Computed values

Within GGA-PBEsol, wurtzite BeO (P63mc) (-3.6% uniaxial strain along [1-100]) is found to have a reciprocal of the direction-averaged inverse hole effective mass of 1.065 mₑ, an E_strain of 11.45 meV atom⁻¹ and a stress along the uniaxial loading direction (positive for tension) of -14.46 GPa. monoclinic Ta₂AgNaN₄ (C2) (C2 order) was studied in r²SCAN (remark: doubtful), where its reciprocal of the direction-averaged inverse hole effective mass equals 1.821 mₑ. Within GGA-PBEsol, BaTlO6I (P312) (remark: doubtful) is found to have a reciprocal of the direction-averaged inverse hole effective mass of 5.537 mₑ. As measured, unstrained Bi2Se3 (R-3m) has a hole mass of 0.12 m_e. Within HSE, Bi2Se3 (P31c) (+2% biaxial strain in the (10-10) plane) (remark: doubtful) is found to have a reciprocal of the direction-averaged inverse hole effective mass of 0.607 mₑ. Nb3SbO8F4 (Pmm2) was studied in r²SCAN (remark: doubtful), where its reciprocal of the direction-averaged inverse hole effective mass equals 1.679 mₑ. Within LDA (VWN), trigonal silicon diselenide (P3̄m1) is found to have a reciprocal of the direction-averaged inverse hole effective mass of 0.355 mₑ. Within mTASK, trigonal Hg₂MgF₆ (P3̄1m) is found to have a reciprocal of the direction-averaged inverse hole effective mass of 1.943 mₑ. rhombohedral TlBa₂SbO₆ (R3̄) was studied in r²SCAN, where its reciprocal of the direction-averaged inverse hole effective mass equals 1.881 mₑ. monoclinic C₁₆H₂₄I₄CuN₂ (C2) was studied in r²SCAN (remark: doubtful), where its reciprocal of the direction-averaged inverse hole effective mass equals 4.640 mₑ. Within r²SCAN, orthorhombic lutetium(III) sulfide (Pnma) is found to have a reciprocal of the direction-averaged inverse hole effective mass of 0.534 mₑ. Within GGA-PBEsol, tetragonal SnZnRb₂Te₄ (I4̄2m) (-1.5% uniaxial strain along [001]) is found to have a reciprocal of the direction-averaged inverse hole effective mass of 0.647 mₑ, an E_strain of 1.166 meV atom⁻¹ and a stress along the uniaxial loading direction (positive for tension) of -0.688 GPa. Within DFT-LDA, SnBr2I2 (C2/c) (at 0.5 GPa) is found to have a reciprocal of the direction-averaged inverse hole effective mass of 1.769 mₑ. tetragonal ZnAg₂Ba₂O₂S₂ (I4/mmm) was studied in r²SCAN, where its reciprocal of the direction-averaged inverse hole effective mass equals 0.755 mₑ. rhombohedral AlCrF₆ (R3̄) was studied in LDA+U, where its reciprocal of the direction-averaged inverse hole effective mass equals 3.500 mₑ and its maximum site-projected spin moment equals 2.770 μB. monoclinic TlH₂N (P2₁/m) (+1% biaxial strain in the (001) plane) was studied in rev-vdW-DF2 (remark: doubtful: a label or description may not fit the structure that was computed), where its reciprocal of the direction-averaged inverse hole effective mass equals 0.825 mₑ, its E_strain equals 0.022 meV atom⁻¹ and its avg. in-plane stress (+ = tension) equals 0.299 GPa. tetragonal TaYN₂O (P4mm) was studied in BEEF-vdW (remark: doubtful), where its reciprocal of the direction-averaged inverse hole effective mass equals 0.695 mₑ. Within mBJ, monoclinic SnSrCs₂GeTe₄ (Cm) (on the lattice of Cs2SrSnGeSe4) is found to have a reciprocal of the direction-averaged inverse hole effective mass of 0.500 mₑ. Within optB88-vdW, monoclinic V₂OH₂F₂ (C2/c) (+2.4% shear strain between [010] and [001]) (remark: doubtful) is found to have a reciprocal of the direction-averaged inverse hole effective mass of 4.118 mₑ. Within GGA-PBEsol, triclinic Ta₂La₄O₁₁ (P1̄) (remark: doubtful) is found to have a reciprocal of the direction-averaged inverse hole effective mass of 2.404 mₑ. Within HSE06+D3(BJ), triclinic C₁₆H₁₆N₂Te₄ (P1̄) (remark: doubtful) is found to have a reciprocal of the direction-averaged inverse hole effective mass of 1.609 mₑ. PbGe2Br6 (C2/m) was studied in GLLB-SC (remark: doubtful: the cells may differ in a second way, such as a distortion that only some of them made, so their differences needn't come from the stated change), where its reciprocal of the direction-averaged inverse hole effective mass equals 5.471 mₑ. orthorhombic SiI₃F (Pnma) (at 4.5 GPa) was studied in r2SCAN+SOC, where its reciprocal of the direction-averaged inverse hole effective mass equals 0.697 mₑ. orthorhombic BTe (Fmm2) (+2.25% shear strain between [010] and [100]) was studied in TASK (remark: doubtful), where its reciprocal of the direction-averaged inverse hole effective mass equals 0.261 mₑ. Within r²SCAN, orthorhombic Zn₂CdMgO₄ (Cmmm) (remark: doubtful) is found to have a reciprocal of the direction-averaged inverse hole effective mass of 0.832 mₑ. Within rev-vdW-DF2, monoclinic GaSeBr₇ (Pc) (-1% uniaxial strain along [100]) is found to have a reciprocal of the direction-averaged inverse hole effective mass of 2.562 mₑ. Within GGA-PBEsol, cubic sodium chlorostannate (Fm3̄m) (remark: doubtful) is found to have a reciprocal of the direction-averaged inverse hole effective mass of 1.293 mₑ. Within HSE06+D3(BJ), triclinic C₈H₆Br₄ (P1̄) (remark: doubtful) is found to have a reciprocal of the direction-averaged inverse hole effective mass of 1.886 mₑ. Ba2PbTe3 (P-3m1) (+1% biaxial strain in the (0001) plane) was studied in GGA-PBEsol, where its reciprocal of the direction-averaged inverse hole effective mass equals 0.484 mₑ, its E_strain equals 1.007 meV atom⁻¹ and its avg. in-plane stress (+ = tension) equals 0.431 GPa. Within DFT-LDA, K2PdSe2 (Cmc21) (remark: doubtful) is found to have a reciprocal of the direction-averaged inverse hole effective mass of 2.763 mₑ. Within mBJ, orthorhombic BiCa₂NaO₅ (Immm) (remark: doubtful) is found to have a reciprocal of the direction-averaged inverse hole effective mass of 2.748 mₑ. monoclinic silicon dioxide (P2₁) (+3% shear strain between [100] and [010]) was studied in GGA-PBEsol, where its reciprocal of the direction-averaged inverse hole effective mass equals 2.347 mₑ, its E_strain equals 0.997 meV atom⁻¹ and its shearing stress (τ) equals 0.693 GPa. Within r2SCAN+D3(BJ), rhombohedral As₂S₂Se (R3̄m) (+1.5% biaxial strain in the (0001) plane) is found to have a reciprocal of the direction-averaged inverse hole effective mass of 0.475 mₑ, an E_strain of 4.131 meV atom⁻¹ and an avg. in-plane stress (+ = tension) of 2.086 GPa.